Computed values

When Ta₃VO₈ (P2/m, #10) (+2% (001) biaxial strain, out-of-plane dimension fixed) is calculated with DFT-r2SCAN, the net magnetization is 0.28 Bohr magnetons per atom.
When HfNiSi (F4̄3m, #216) ((001)-plane biaxial strain: -3%) is calculated with DFT-PBEsol (remark: without LO-TO splitting), the highest optical phonon frequency at Γ is 350 cm^-1.